Computed values

InGaZnO4 (amorphous, low density, 5.24 g/cm³), O atom (bonded to 1 In, 1 Ga and 1 Zn; 2.54 Å from the defect) at interstitial H (charge -1; as a hydroxyl; nearest metals Ga at 2.5 Å, In at 2.6 Å, In at 2.8 Å, In at 2.8 Å and In at 3.1 Å) by LAK on r2SCAN geometries (remark: such values missed their lab check; a learned potential made the glass; metals trap two of the electrons, and in HSE06 such forms are almost never as stable as charge +1) => ¹⁷O quadrupolar coupling constant C_Q 4.18 MHz